1. α-cristobalite SiO2(101) with 4.9 single silanols per nm², Si atom (in C3H9O3Si; bonded to 3 O, and to O of the surface) of the adsorbed product of the step O-H* + SiPh(OMe)3 → O-Si(OMe)3* + C6H6, coverage 0.61 per nm²: PBEsol ΔSCF on r²SCAN+rVV10 geometries (remark: not checked against measurements; the product may have lower forms) core-level Si 2p3/2 binding-energy shift (relative to Si bonded to 3 O and C in gaseous SiPh(OMe)3) 1.27 eV